Crystal	Symmetry	Method	Eg^dir (r2SCAN starting bands) [eV]
Ga3Zn3N5	P2/m, monoclinic	r2SCAN	0.31